First-principles data

tetragonal AgCuO4Y2 (space group P-4m2) by r2SCAN => calculated electronic band gap 0.0 eV
Fe4In2O9 (space group P-3c1) by HSE06 => calculated electronic band gap 3.4 eV